Simulation summary

r²SCAN on r²SCAN+rVV10 geometries gives an N atom (bonded to 2 C and Hf; one of 2 alike) of intact adsorbed HfCp(NMe2)3 on uncovered (111) face of aluminum (surface coverage 0.91 nm⁻²) (remark: the hole is probably overscreened in this small cell; a charge-transfer final state, so the main line may lie higher) a QTAIM charge of N in the presence of the core hole, including the hole's charge of -1.20 e and a gain in QTAIM electron population of the adsorbate due to the core hole (exaggerates the charge transfer) of 0.70.
r2SCAN predicts that the Ge$_{\mathrm{Al}}$–Ge$_{\mathrm{Al}}$ center in AlN (charge state 0) has a Bader partial charge q on one nitrogen atom lying 1.7 Å from the defect center of -2.11 e, a Bader partial charge q on one nitrogen atom lying 2.3 Å from the defect center of -2.20 e, an average Bader charge of 2 N atoms 2.4 Å from the defect center of -2.15 e, a Bader partial charge q on one aluminum atom lying 2.7 Å from the defect center of 2.41 e, an average Bader charge of 2 N atoms 3.2 Å from the defect center of -2.20 e and a Bader partial charge q on one nitrogen atom lying 3.3 Å from the defect center of -2.16 e.
r²SCAN on r²SCAN+rVV10 geometries gives an N atom (in a molecule with no bond to the surface; bonded to 2 C and Ta; N-C 1.45 Å, N-Ta 1.98 Å) of intact adsorbed Ta(NMe2)5 on Si(100)-(2×1):H with H–Si–Si–H dimers (surface coverage 0.85 nm⁻²) a ground-state QTAIM charge of N of -1.28 e, a QTAIM charge of N in the presence of the core hole, including the hole's charge of -1.20 e and a gain in QTAIM electron population of the adsorbate due to the core hole (exaggerates the charge transfer) of 0.09.
r²SCAN on r²SCAN+rVV10 geometries gives an N atom (in C4H10N; bonded to 2 C, and to Ti of the surface) of the adsorbed product of the step Ta(NtBu)(NEt2)3 → Ta(NtBu)(NEt2)2* + NEt2* on pristine TiN(100) (surface coverage 0.86 nm⁻²) (remark: the product may have lower forms) a ground-state QTAIM charge of N of -1.23 e.
r²SCAN on r²SCAN+rVV10 geometries predicts that an N atom (bonded to 2 H and N; accepting an H bond from N, donating an H bond to O) of intact adsorbed N2H4 on aminated (001) surface of monoclinic HfO$_{2}$ with 3.8 bridging NH$_{2}$ and 3.8 bridging OH groups per nm² (surface coverage 0.95 nm⁻²) (remark: the surface is metastable, as it has a lower form) has a ground-state QTAIM charge of N of -0.83 e, a QTAIM charge of N in the presence of the core hole, including the hole's charge of -0.92 e and a gain in QTAIM electron population of the adsorbate due to the core hole (exaggerates the charge transfer) of 0.17.
r2SCAN predicts that Ag on Ga's site in wurtzite GaN (P63mc) (charge -2, atom: N with 3 Ga at 1.86 to 1.87 Å and 1 Ag at 2.26 Å, 2.3 Å from the defect) has a N Bader charge q (ground state) of -1.58 e and a Δq$_{Bader}$(N) relative to the pristine bulk of 0.03 e.
r²SCAN on r²SCAN+rVV10 geometries predicts that an N atom (in C4H11NSi; bonded to 2 C and Si, and to Ru of the surface) of reacted SiH3(NEt2) (split into C4H11NSi (on O and Ru) and 2 × H (on Ru)) on O-precovered Ru(0001) (0.25 ML, hcp sites, 2×2) (surface coverage 0.99 nm⁻²) (remark: other products may be lower) has a ground-state QTAIM charge of N of -1.40 e, a QTAIM charge of N in the presence of the core hole, including the hole's charge of -1.28 e and a gain in QTAIM electron population of the adsorbate due to the core hole (exaggerates the charge transfer) of 0.63.
r2SCAN predicts that a single N atom inserted into amorphous Ru$_{80}$P$_{20}$ (in one cell, at the highest saddle of the easiest endless path, with nearby atoms Ru 1.92, Ru 1.92, Ru 1.99, Ru 2.31, Ru 2.45 Å away) (remark: a learned potential made the glass) has an AIM charge of N of -0.93 e, an approximate V̄_N per atom of 7.1 Å^3 and a displacement of the most displaced host atom (P) of 0.29 Å.
r²SCAN on r²SCAN+rVV10 geometries gives an N atom (in a molecule with no bond to the surface; bonded to N and 2 C; accepting an H bond from O) of intact adsorbed Me2NNH2 on (101) surface of α-cristobalite SiO$_{2}$ with a single-silanol density of 4.9 nm⁻² (surface coverage 0.61 nm⁻²) a ground-state QTAIM charge of N of -0.79 e, a QTAIM charge of N in the presence of the core hole, including the hole's charge of -0.85 e and a gain in QTAIM electron population of the adsorbate due to the core hole (exaggerates the charge transfer) of 0.11.
r²SCAN on r²SCAN+rVV10 geometries gives an N atom (in C12H33N4Zr; bonded to 2 C and Zr; one of 3 alike) of reacted Zr(NEtMe)4 (turned into C12H33N4Zr (with H from the slab, on O)) on β-Si$_{3}$N$_{4}$ (0001) with surface densities of 6.0 nm⁻² for OH and 6.0 nm⁻² for NH (surface coverage 0.67 nm⁻²) (remark: the surface is metastable, as it has a lower form; other products may be lower) a ground-state QTAIM charge of N of -1.29 e, a QTAIM charge of N in the presence of the core hole, including the hole's charge of -1.20 e, a gain in QTAIM electron population of the adsorbate due to the core hole (exaggerates the charge transfer) of 0.08 and a spread of the N 1s initial-state shifts across like atoms (highest minus lowest) of 0.33 eV.
r2SCAN predicts that a single N atom inserted into amorphous Ta$_{4}$N (in one cell, at the highest saddle of the easiest endless path, with nearby atoms Ta 2.02, Ta 2.12, Ta 2.15, Ta 2.33, Ta 2.33 Å away) (remark: a learned potential made the glass) has an AIM charge of N of -1.64 e, an approximate V̄_N per atom of 4.8 Å^3 and a displacement of the most displaced host atom (Ta) of 0.39 Å.
r²SCAN on r²SCAN+rVV10 geometries predicts that an N atom (bonded to 2 C and Si, and to Ta of the surface; one of 2 alike) of intact adsorbed SiH(NMe2)3 on distorted, bare (100) slab of cubic TaN (surface coverage 0.65 nm⁻²) (remark: the thin slab distorts; the surface is metastable, as it has a lower form; the hole is probably overscreened in this small cell) has a QTAIM charge of N in the presence of the core hole, including the hole's charge of -1.27 e and a gain in QTAIM electron population of the adsorbate due to the core hole (exaggerates the charge transfer) of 0.49.